Simulation summary

gaseous Hf(NCO)⁺, singlet, cation of: (isocyanato)hafnium by B2GP-PLYP-D3(BJ)//ωB97X-D3(BJ) -> electronic energy of the triplet relative to the singlet 0.33 eV
P21/c HfO2 with 18.8% of the cations replaced by Nd, charge-balanced by O vacancies at 4.69% site concentration, stress-free, one quasi-random Hf26Nd6O61 cell by HSE06 on r²SCAN+rVV10 geometries (remark: not checked against measurements; the polar phase is strongly distorted) -> energy relative to the polar Pca21 phase -13.1 meV per formula unit
substitutional nitrogen impurity (N_O) in amorphous In-Ga-Zn-O of composition In:Ga:Zn = 5:1:6, at an O site originally bonded to Zn at 2.02 Å, Zn at 2.03 Å, In at 2.17 Å, In at 2.19 Å, Fermi level at the conduction band minimum, against ½N2 and ½O2 by HSE06 (relaxed in HSE06) (remark: a learned potential made the glass; not checked against measurements, and a related check on crystals missed; one site in one model) -> formation energy (charge +1) 5.13 eV, formation energy (charge 0) 4.70 eV, formation energy (charge -1) 4.32 eV
α-aluminum(III) oxide, nearest-neighbor H_{i}–H_{i} pair, charge 0, atom: Al with 6 O at 1.90 to 1.96 Å, 2.0 Å from the defect by PBEsol ΔSCF on r²SCAN geometries (remark: such values missed their lab check, which had only other elements) -> core-level Al 2p binding-energy shift (relative to the perfect crystal) 0.22 eV
amorphous 4:2:3 indium-gallium-zinc oxide, O atom (bonded to 1 In and 2 Ga; 2.80 Å from the defect) at interstitial H (charge -1; as H on metal; nearest metals In at 1.8 Å, Ga at 2.3 Å, Ga at 2.7 Å, Zn at 2.8 Å and Zn at 3.0 Å) by LAK on r²SCAN geometries (remark: such values missed their lab check; a learned potential made the glass; usually not the lowest form at this charge) -> quadrupole coupling C_Q of ¹⁷O 4.36 MHz
single Mo atom adsorbed on clean TaC(100) by r²SCAN+rVV10 (remark: this method missed its lab check on barriers) -> hopping diffusion barrier in the easiest direction 0.286 eV
N occupying the oxygen site in a-InGaZnO4, at an O site originally bonded to Ga at 1.88 Å, Zn at 2.06 Å, Ga at 2.15 Å, In at 2.18 Å by DFT (r2SCAN) (remark: a learned potential made the glass; not checked against measurements, and a related check on crystals missed; a single hole may be bound too weakly; one site in one model; may include the glass's own relaxation; includes a lasting rearrangement of the glass) -> transition level below conduction band (+1/0) 0.94 eV, transition level above valence band (+1/0) 0.31 eV
Zn at the coincidence interface of Cu(111) with N-terminated TiN(111), substituting for Cu 0.8 Å from the interface plane, one solute atom per 0.66 nm², matched at 4:3 surface cells, rotated by 30°, TiN strained by -2.4% and -2.4% by DFT (r2SCAN) (remark: not checked against measurements; an idealized interface, with no sites tried inside the TiN) -> segregation energy from a substitutional site in bulk Cu (negative if bound) 0.01 eV
a free-standing (-111) film of 5 cation layers cut from monoclinic (P21/c) Hf0.5Zr0.5O2, Hf and Zr in alternate planes, with 5 H2O taken up on each face per 44 Å² cell by r²SCAN+rVV10 (remark: not checked against measurements) -> energy relative to the bulk monoclinic (P21/c) phase and free H2O at 0 K -190.5 meV per cation
wurtzite ZnO(0001) with a bridging hydroxyl coverage of 5.6 OH/nm², reaction O-H* + Sn(tBu)(NMe2)3 → O-Sn(tBu)(NMe2)2* + HNMe2 (first ligand exchange), 1.08 nm² cell by r²SCAN+rVV10 (remark: this method missed its lab check on barriers; the polar slab has an unscreened field) -> activation barrier (from the adsorbed state) 0.20 eV, transition-state energy (relative to the separated reactants) -1.83 eV, reverse barrier (from the adsorbed products) 0.62 eV, overall barrier (largest rise from any state to a later one, desorption included) 0.40 eV
neutral Br atom interacting with a neutral Zr atom in vacuum, lowest electronic state found, spin-unrestricted by scalar-relativistic r²SCAN -> net number of unpaired spins (0.3 Å apart) 1, net number of unpaired spins (0.35 Å apart) 1, net number of unpaired spins (0.4 Å apart) 1, net number of unpaired spins (0.45 Å apart) 3, net number of unpaired spins (0.5 Å apart) 1, net number of unpaired spins (0.6 Å apart) 1
neutral In atom interacting with a neutral Re atom in vacuum, lowest electronic state found, classical scattering by the repulsive part of the potential, by centre-of-mass energy by scalar-relativistic LDA (remark: not checked against measurements) -> momentum-transfer cross section (at 100 eV) 5.45 Å², momentum-transfer cross section (at 300 eV) 3.54 Å², momentum-transfer cross section (at 1000 eV) 2.05 Å², momentum-transfer cross section (at 3000 eV) 1.16 Å²
pristine (001) facet of C54-type TiSi2, surface Ti atom (bonded to 6 Si, and to O and C of the adsorbate; 0.1 Å above the adsorbate-free surface's top heavy atom) beside intact adsorbed CO, coverage 0.64 per nm² by r²SCAN ΔSCF on r²SCAN+rVV10 geometries (remark: its lab check passed, but had no case like this; the thin slab distorts; the surface is metastable, as it has a lower form) -> core-level Ti 2p3/2 binding-energy shift (relative to the substrate's own line) 0.75 eV, initial-state part of the Ti 2p3/2 shift (relative to the substrate's own line) 1.01 eV, final-state (screening) part of the Ti 2p3/2 shift (relative to the substrate's own line) -0.26 eV
a-In-Ga-O (cation ratio In:Ga = 3:1), Ga atom (bonded to 4 O at 1.81 to 1.88 Å), defect-free, quenched sample 3 by DFT (r2SCAN) (remark: such values missed their lab check; a learned potential made the glass) -> quadrupole coupling C_Q of ⁷¹Ga 20.0 MHz, field-gradient asymmetry η 0.15
LiPdIn2 [#225] by DFT (r2SCAN) -> lattice constant a 6.554 Å
F on O's site in amorphous In-Ga-Zn oxide (In:Ga:Zn = 2:1:1), at an O site originally bonded to Ga at 1.87 Å, In at 2.10 Å, In at 2.25 Å by hybrid DFT (HSE06) (remark: a learned potential made the glass; not checked against measurements; one site in one model) -> transition level below conduction band (+1/-1) -0.97 eV